First-principles data

hexagonal TaN (tantalum mononitride) (P6̄m2), rhenium interstitial migration by DFT (r2SCAN) => rhenium Bader net charge in the minimum-energy state -0.24 e, magnetic moment of Re in the lowest-energy state 0 μ_B, ΔV_rel (ground state) 26.1 Å³, shortest Re-N distance in the lowest-energy state 1.84 angstrom, shortest Re-Ta distance in the lowest-energy state 2.36 angstrom
tetragonal IrO₂ (iridium dioxide) (P4₂/mnm), vacancy-mediated migration of rhenium, Ir-site substitutional–vacancy pair, vacancy also on the Ir site by DFT (r2SCAN) => rhenium Bader net charge in the minimum-energy state 2.84 e, magnetic moment of Re in the lowest-energy state 0 μ_B, ΔV_rel (ground state) -1.0 Å³, shortest Re-O distance in the lowest-energy state 1.77 angstrom
one Re atom on a free-standing octahedral (1T) ZrS₂ monolayer missing one S atom from its upper face, relaxed adsorption geometry, approach from above by r2SCAN+rVV10 => Bader charge on the Re atom -0.16 e, Hirshfeld magnetic moment of Re 0.71 μ_B, net magnetic moment (spin) 1 μ_B, distance of closest approach between Re and S atoms 2.36 angstrom, distance of closest approach between Re and Zr atoms 2.55 angstrom
cubic RuAl (ruthenium aluminide) (Pm3̄m), vacancy-mediated migration of rhenium, starting from Re_Ru + V_Ru, lowest-energy pair with Re moved to the Al site by DFT (r2SCAN) => Bader charge on Re at the saddle point -1.53 e, Re magnetic moment at the saddle point 0 μ_B, relaxation volume at the saddle point 4.5 Å³, nearest rhenium-aluminum distance at the transition state 2.56 angstrom, nearest rhenium-ruthenium distance at the transition state 2.60 angstrom
Ta4N5 (I4/m), Re migration by the interstitial mechanism by DFT (r2SCAN) => rhenium Bader net charge in the minimum-energy state 1.01 e, magnetic moment of Re in the lowest-energy state 0 μ_B, ΔV_rel (ground state) 6.1 Å³, shortest Re-N distance in the lowest-energy state 2.15 angstrom